Computed values

At the RPBE on rescaled r2SCAN geometries level, a free-standing 1.24 nm thick (111) film of TiSi2 in Fddd (with a the shortest axis and c the longest, 20 atomic layers, both faces Si-terminated and cut 0.28 Å above the next Si layer, with 4.4 N atoms/nm² adsorbed in an ordered layer on the top face) shows a density of states at the Fermi level (per atom of the conductor) of 0.459 states/(eV atom). According to LDA on PBEsol geometries, site-exchange disorder in tetragonal LaSi2 in I4_1/amd (long-range order parameter 0.74, where 1 is ordered and 0 random) (remark: from only two cells; the lattice partly rebuilt itself on relaxing; a cell changed shape, which a film might not allow; not fully relaxed) has a density of states at the Fermi level of 0.52 states/(eV atom) and an energy above the perfect crystal of 0.182 eV/atom. According to DFT (PBEsol), random substitution of nickel by molybdenum in orthorhombic NiSi in Pnma (6.2 per 100 lattice sites, or 12% of the Ni sites) (remark: a cell changed shape, which a film might not allow) has a density of states at the Fermi level of 0.33 states/(eV atom). According to r2SCAN meta-GGA, a free-standing (001) nanofilm (thickness 0.71 nm) of tetragonal Os2Al3 in I4/mmm (5 atomic layers, both faces Al-terminated and cut 1.26 Å above the next Os layer) has a density of states at the Fermi level of 0.217 states/(eV atom). According to DFT (PBEsol), random substitution of zirconium by silicon in tetragonal Zr2Si in I4/mcm (6.2 per 100 lattice sites, or 9% of the Zr sites) has a density of states at the Fermi level of 0.52 states/(eV atom). At the RPBE on rescaled r2SCAN geometries level, a free-standing (111) nanofilm (thickness 0.64 nm) of cubic TaC in Fm-3m (5 atomic layers, both faces Ta-terminated) shows a density of states at the Fermi level of 0.600 states/(eV atom). At the LDA on PBEsol geometries level, random substitution of titanium by tantalum in cubic TiN in Fm-3m (2.9 per 100 lattice sites, or 6% of the Ti sites) shows a density of states at the Fermi level of 0.41 states/(eV atom). According to PBEsol + non-self-consistent spin-orbit coupling on rescaled r2SCAN geometries, a free-standing (101) nanofilm (thickness 1.65 nm) of tetragonal Pt2Si in I4/mmm (15 atomic layers, both faces Pt-terminated and cut 0.82 Å above the next Si layer) has a density of states at the Fermi level of 0.321 states/(eV atom).